Computed values

Calculations on breaking of the silicon-oxygen (Si-O) bond of Si(CF₃)(OH)₂-OSiH₃, a cluster model of a low-k film or a silane monolayer, by HF in water (3 additional explicit water molecules, 1 M etchant, associative mechanism) with ωB97M-V/C-PCM//B3LYP-D4 (remark: this method missed its lab check; the change with temperature is unreliable) yield a log10 of the Eyring rate per bond in s⁻¹ (80 °C, 1 mol/L of etchant) of 5.6.
Calculations on Hf-N scission by HF at an oxidized Hf nitride surface (aqueous, cluster model Hf(OH)₃-NH₂) (3 extra explicit H2O, [etchant] = 1 M, incoming ligand coordinates to the metal first) with PBE0-D3(BJ)/SMD//B3LYP-D4 (remark: this method missed its lab check; the change with temperature is unreliable; the metal has fewer neighbors than in many solids, so may react far more easily than its film; the metal may hold too few waters; ωB97M-V's barriers on metals are below measured ones) yield a log10 of the Eyring rate per bond in s⁻¹ (80 °C, 1 mol/L of etchant) of 4.1.
Calculations on aqueous Si-N bond rupture in the Si(OSiH₃)(NH₂)₂-NHSiH₃ cluster model of Si oxynitride with H₂F₃⁻ as the etching species (3 additional explicit water molecules, 1 M etchant, associative mechanism) with r2SCAN-D4/SMD//B3LYP-D4 (remark: this method missed its lab check; the change with temperature is unreliable; probably overstates the barrier, as another protonated group would leave first; ωB97M-V's Si-N barriers are far below those from measured etch rates) yield a log10 of the Eyring rate per bond in s⁻¹ (80 °C, 1 mol/L of etchant) of 4.5.
Calculations on the reaction in which H₂O₂ in water oxidizes the gallium–arsenic bond of the GaAs model cluster Ga(OH)₂(H₂O)-AsH₂ (1 extra explicit H2O, 1 M etchant, multistep oxidation) with r2SCAN-D4/SMD//B3LYP-D4 (remark: this method missed its lab check; the change with temperature is unreliable; B3LYP-D4 and ωB97M-V disagree, so the saddle may be misplaced; the metal has fewer neighbors than in many solids, so may react far more easily than its film; the metal may hold too few waters; ωB97M-V's barriers on metals are below measured ones) yield a log10 of the Eyring rate per bond in s⁻¹ (80 °C, 1 mol/L of etchant) of 1.9.
Calculations on Al-O bond breaking by HCl(aq) in Al₂O₃ modeled as an AlF₂(H₂O)-OAl(OH)₂(H₂O) cluster (3 additional explicit water molecules, 1 M preassociated etchant, incoming ligand binds to the metal first) with r2SCAN-D4/SMD//B3LYP-D4 (remark: this method missed its lab check; the change with temperature is unreliable; the metal has fewer neighbors than in many solids, so may react far more easily than its film; the metal may hold too few waters; ωB97M-V's barriers on metals are below measured ones; forms with a further bridge, which can be much lower, were left out) yield a log10 of the Eyring rate per bond in s⁻¹ (80 °C, 1 mol/L of preassociated etchant) of 4.1.
Calculations on the oxidation of the Si–Si bond in the silicon cluster model Si(OH)₃-SiH₂SiH₃ by HO₂⁻ in aqueous solution (extra explicit H2O: 3, etchant: 1 mol/L, reaction type: multistep oxidation) with PBE0-D3(BJ)/SMD//B3LYP-D4 (remark: this method missed its lab check; the change with temperature is unreliable) yield a log10 of the Eyring rate per bond in s⁻¹ (80 °C, 1 mol/L of etchant) of 6.5.
With ωB97M-V/C-PCM//B3LYP-D4, we obtain for the aqueous cleavage of the Si-C bond of Si(OH)2-CH2 in the ring Si(OH)2CH2(SiH2CH2)2 (a cluster model of SiC or SiCO) by HF2⁻ (3 additional explicit water molecules, 1 M etchant, associative mechanism) (remark: this method missed its lab check; the change with temperature is unreliable) a log10 of the Eyring rate per bond in s⁻¹ (80 °C, 1 mol/L of etchant) of -11.0.
Calculations on the aqueous cleavage of the Si-Si bond of SiH(SiH3)2-SiH3 (a cluster model of silicon) by F⁻ (2 further explicit waters, etchant at 1 mol/L, associative path) with ωB97M-V/C-PCM//B3LYP-D4 (remark: this method missed its lab check; the change with temperature is unreliable) yield a log10 of the Eyring rate per bond in s⁻¹ (80 °C, 1 mol/L of etchant) of -1.9.
With PBE0-D3(BJ)/SMD//B3LYP-D4, we obtain for the reaction in which H₂O₂ in water oxidizes the indium–phosphorus bond of the InP model cluster In(OH)₂(H₂O)-PH₂ (extra explicit H2O: 4, etchant: 1 mol/L, reaction type: multistep oxidation) (remark: this method missed its lab check; the change with temperature is unreliable; B3LYP-D4 and ωB97M-V disagree, so the saddle may be misplaced; the metal has fewer neighbors than in many solids, so may react far more easily than its film; the metal may hold too few waters; ωB97M-V's barriers on metals are below measured ones) a log10 of the Eyring rate per bond in s⁻¹ (80 °C, 1 mol/L of etchant) of -1.6.
Calculations on HF₂⁻-induced rupture of the Ge–Ge bond in the model germanium cluster GeH(OH)₂-GeH₃ in water with NH₄⁺ present (associative mechanism, 3 additional explicit waters, preformed etchant complex at 1 mol/L) with r2SCAN-D4/SMD//B3LYP-D4 (remark: this method missed its lab check; the change with temperature is unreliable; ωB97M-V's barriers for Ge and SiGe are far above those from measured etch rates) yield a log10 of the Eyring rate per bond in s⁻¹ (80 °C, 1 mol/L of preassociated etchant) of -7.6.
With LC-ωPBE-D3(BJ)/SMD//B3LYP-D4, we obtain for the bond-cleaving attack of HF, accompanied by HCl, on the Si–N bond of the Si3N4 cluster model Si(OH)₃-NHSi(OH)₃ in water (associative mechanism, 3 additional explicit waters, preformed etchant complex at 1 mol/L) (remark: this method missed its lab check; the change with temperature is unreliable; ωB97M-V's Si-N barriers are far below those from measured etch rates) a log10 of the Eyring rate per bond in s⁻¹ (80 °C, 1 mol/L of preassociated etchant) of 8.5.
Calculations on the B-O bond-breaking step in the etching of borosilicate glass by aqueous F⁻ (cluster model B(OH)₂-OSi(OH)₃) (6 additional explicit water molecules, 1 M etchant, associative mechanism) with r2SCAN-D4/SMD//B3LYP-D4 (remark: this method missed its lab check; the change with temperature is unreliable) yield a log10 of the Eyring rate per bond in s⁻¹ (80 °C, 1 mol/L of etchant) of 5.4.
With r2SCAN-D4/SMD//B3LYP-D4, we obtain for the aqueous oxidation of the Si-Si bond of SiF3-SiH2CH3 (a cluster model of carbon-doped silicon) by H2O2 (extra explicit H2O: 3, etchant: 1 mol/L, reaction type: multistep oxidation) (remark: this method missed its lab check; the change with temperature is unreliable) a log10 of the Eyring rate per bond in s⁻¹ (80 °C, 1 mol/L of etchant) of 7.7.
With ωB97M-V/C-PCM//B3LYP-D4, we obtain for the aqueous oxidation of the Si-Si bond of SiF3-SiH2SiH3 (a cluster model of silicon) by H2O2 (3 further explicit waters, etchant at 1 mol/L, multistep oxidation) (remark: this method missed its lab check; the change with temperature is unreliable) a log10 of the Eyring rate per bond in s⁻¹ (80 °C, 1 mol/L of etchant) of 1.1.
Calculations on the aqueous cleavage of the Si-O bond of Si(OH)F2-OH by HO2⁻ (keeping its O-O bond) (3 additional explicit water molecules, 1 M etchant, associative mechanism) with LC-ωPBE-D3(BJ)/SMD//B3LYP-D4 (remark: this method missed its lab check; the change with temperature is unreliable) yield a log10 of the Eyring rate per bond in s⁻¹ (80 °C, 1 mol/L of etchant) of -1.2.
Calculations on the aqueous cleavage of the In-O bond of InF2(H2O)-OIn(OH)2(H2O) (a cluster model of In2O3) by HF (3 further explicit waters, etchant at 1 mol/L, a path on which the metal first binds the new group) with ωB97M-V/C-PCM//B3LYP-D4 (remark: this method missed its lab check; the change with temperature is unreliable; the metal has fewer neighbors than in many solids, so may react far more easily than its film; the metal may hold too few waters; ωB97M-V's barriers on metals are below measured ones; forms with a further bridge, which can be much lower, were left out) yield a log10 of the Eyring rate per bond in s⁻¹ (80 °C, 1 mol/L of etchant) of 4.2.
Calculations on the splitting of the silicon–hydrogen bond of SiH(SiH₃)F–H (a cluster mimicking silicon) by the F⁻ anion in water (3 additional explicit water molecules, 1 M etchant, associative mechanism) with PBE0-D3(BJ)/SMD//B3LYP-D4 (remark: this method missed its lab check; the change with temperature is unreliable) yield a log10 of the Eyring rate per bond in s⁻¹ (80 °C, 1 mol/L of etchant) of -1.0.
With PBE0-D3(BJ)/SMD//B3LYP-D4, we obtain for the wet-etch step in which aqueous OH⁻ breaks the Ga-As bond of the GaAs cluster model Ga(OH)₂(H₂O)-AsH₂ (no explicit water beyond the model, etchant concentration 1 mol·L⁻¹, hydrolysis mechanism) (remark: this method missed its lab check; the metal has fewer neighbors than in many solids, so may react far more easily than its film; the metal may hold too few waters; with so few waters the barrier may be far off; ωB97M-V's barriers on metals are below measured ones) a log10 of the Eyring rate per bond in s⁻¹ (25 °C, 1 mol/L of etchant) of -4.5.
With PBE0-D3(BJ)/SMD//B3LYP-D4, we obtain for the GeH₂(GeH₃)-H germanium model cluster with its Ge-H bond oxidized by H₂O₂ + HF in aqueous solution (one-step oxidation mechanism, with 3 additional explicit waters, etchant as a preformed complex at 1 M) (remark: this method missed its lab check; the change with temperature is unreliable; B3LYP-D4 and ωB97M-V disagree, so the saddle may be misplaced; ωB97M-V's barriers for Ge and SiGe are far above those from measured etch rates) a log10 of the Eyring rate per bond in s⁻¹ (80 °C, 1 mol/L of preassociated etchant) of -6.2.
Calculations on the wet-etch step in which aqueous HF₂⁻ breaks the SiH₂-Si bond on a Si(100)-like edge of the H-capped Si10 cage (3 additional explicit water molecules, 1 M etchant, associative mechanism) with ωB97M-V/C-PCM//B3LYP-D4 (remark: this method missed its lab check; the change with temperature is unreliable; rough, as its top isn't a saddle; B3LYP-D4 and ωB97M-V disagree, so the saddle may be misplaced) yield a log10 of the Eyring rate per bond in s⁻¹ (80 °C, 1 mol/L of etchant) of -2.0.
With r2SCAN-D4/SMD//B3LYP-D4, we obtain for the cleavage by HF with H₃PO₄ of the Si–O bond of Si(NH₂)₃–OSiH₃, a silicon oxynitride cluster, in aqueous medium (associative mechanism, 3 additional explicit waters, preformed etchant complex at 1 mol/L) (remark: this method missed its lab check; the change with temperature is unreliable; probably overstates the barrier, as another protonated group would leave first; a deeper minimum may come first, from which it would be higher) a log10 of the Eyring rate per bond in s⁻¹ (80 °C, 1 mol/L of preassociated etchant) of -1.5 and a log10 of the Eyring rate per bond in s⁻¹ (160 °C, 1 mol/L of preassociated etchant) of 1.2.
Calculations on aqueous-phase scission of the silicon–oxygen bond in Si(OSiH₃)F₂-OSiH₃ (a molecular model for SiO₂) by the F⁻ ion (associative path, 1 extra explicit water, 1 M etchant) with LC-ωPBE-D3(BJ)/SMD//B3LYP-D4 (remark: this method missed its lab check; the change with temperature is unreliable; with so few waters the barrier may be far off) yield a log10 of the Eyring rate per bond in s⁻¹ (80 °C, 1 mol/L of etchant) of 0.2.
Calculations on the reaction in which H₂O₂ in water oxidizes the silicon–tin bond of the SiGeSn model cluster SiH₂(OH)-SnH₃ (extra explicit H2O: 3, etchant: 1 mol/L, reaction type: multistep oxidation) with ωB97M-V/SMD//B3LYP-D4 (remark: this method missed its lab check) yield a log10 of the Eyring rate per bond in s⁻¹ (25 °C, 1 mol/L of etchant) of -0.5 and a log10 of the second-order Eyring rate constant per bond in L mol⁻¹ s⁻¹ (25 °C, dilute limit) of -0.5.
Calculations on aqueous-phase scission of the tin–oxygen bond in Sn(OH)₃-OSn(OH)₃ (a molecular model for SnO₂) by the F⁻ ion (3 extra explicit H2O, [etchant] = 1 M, incoming ligand coordinates to the metal first) with LC-ωPBE-D3(BJ)/SMD//B3LYP-D4 (remark: this method missed its lab check; the change with temperature is unreliable; the metal has fewer neighbors than in many solids, so may react far more easily than its film; the metal may hold too few waters; ωB97M-V's barriers on metals are below measured ones; forms with a further bridge, which can be much lower, were left out) yield a log10 of the Eyring rate per bond in s⁻¹ (80 °C, 1 mol/L of etchant) of 5.7.
Calculations on the wet-etch step in which aqueous OH⁻ breaks the Y-O bond of the Y₂O₃ cluster model Y(OH)F(H₂O)-OY(OH)₂(H₂O) (3 additional explicit water molecules, 1 M etchant, hydrolysis) with r2SCAN-D4/SMD//B3LYP-D4 (remark: this method missed its lab check; the change with temperature is unreliable; the metal has fewer neighbors than in many solids, so may react far more easily than its film; the metal may hold too few waters; ωB97M-V's barriers on metals are below measured ones; forms with a further bridge, which can be much lower, were left out) yield a log10 of the Eyring rate per bond in s⁻¹ (80 °C, 1 mol/L of etchant) of 7.9.
Calculations on the wet-etch step in which aqueous OH⁻ breaks the Si-O bond of the SiO₂ cluster model Si(OSiH₃)(OH)₂-OSiH₃ (2 additional explicit water molecules, 1 M etchant, associative mechanism) with LC-ωPBE-D3(BJ)/SMD//B3LYP-D4 (remark: this method missed its lab check; the change with temperature is unreliable) yield a log10 of the Eyring rate per bond in s⁻¹ (80 °C, 1 mol/L of etchant) of 4.1.
Calculations on the GeH(SiH₃)₂-SiH₃ + OH⁻ + N(CH₃)₄⁺ reaction (aqueous, Ge-Si cleavage, SiGe cluster model) (1 M pre-complexed etchant, +3 explicit H2O, direct reaction, no adduct formed) with r2SCAN-D4/SMD//B3LYP-D4 (remark: this method missed its lab check; the change with temperature is unreliable; ωB97M-V's barriers for Ge and SiGe are far above those from measured etch rates) yield a log10 of the Eyring rate per bond in s⁻¹ (80 °C, 1 mol/L of preassociated etchant) of -6.0.
Calculations on the oxidation of the Si–H bond in SiH(OH)₂-H by HO₂⁻ in water (extra explicit H2O: 3, etchant: 1 mol/L, reaction type: multistep oxidation) with r2SCAN-D4/SMD//B3LYP-D4 (remark: this method missed its lab check; the change with temperature is unreliable) yield a log10 of the Eyring rate per bond in s⁻¹ (80 °C, 1 mol/L of etchant) of 7.7.
With r2SCAN-D4/SMD//B3LYP-D4, we obtain for HF₂⁻ attack, with NH₄⁺, on the Si-Si bond of Si(OH)F-Si in water, at an edge site of a ten-atom Si cluster capped with H that models a Si(100) surface (associative mechanism, 3 additional explicit waters, preformed etchant complex at 1 mol/L) (remark: this method missed its lab check; the change with temperature is unreliable) a log10 of the Eyring rate per bond in s⁻¹ (80 °C, 1 mol/L of preassociated etchant) of 4.6.
With r2SCAN-D4/SMD//B3LYP-D4, we obtain for the aqueous cleavage of the Si-N bond of Si(OPO(OH)2)(OH)2-NHSiH3 (a cluster model of nitride in phosphoric acid) by water (helped by NH3) (3 additional explicit water molecules, 1 M etchant, associative mechanism) (remark: this method missed its lab check; the change with temperature is unreliable; ωB97M-V's Si-N barriers are far below those from measured etch rates) a log10 of the Eyring rate per bond in s⁻¹ (80 °C, 1 mol/L of etchant) of 4.8.
Calculations on the wet-etch step in which aqueous HF₂⁻ breaks the Si-O bond of the SiO₂ cluster model Si(OH)₃-OSi(OSiH₃)₃ (3 additional explicit water molecules, 1 M etchant, associative mechanism) with LC-ωPBE-D3(BJ)/SMD//B3LYP-D4 (remark: this method missed its lab check; the change with temperature is unreliable) yield a log10 of the Eyring rate per bond in s⁻¹ (80 °C, 1 mol/L of etchant) of 2.1.
With LC-ωPBE-D3(BJ)/SMD//B3LYP-D4, we obtain for the aqueous cleavage of the In-Sb bond of In(OH)2(H2O)-SbH2 (a cluster model of InSb) by water (3 further explicit waters, in pure water, hydrolysis) (remark: this method missed its lab check; the change with temperature is unreliable; B3LYP-D4 and ωB97M-V disagree, so the saddle may be misplaced; the metal has fewer neighbors than in many solids, so may react far more easily than its film; the metal may hold too few waters; ωB97M-V's barriers on metals are below measured ones) a log10 of the Eyring rate per bond in s⁻¹ (80 °C, in pure water) of -5.3 and a log10 of the Eyring rate per bond in s⁻¹ (160 °C, in pure water) of -3.5.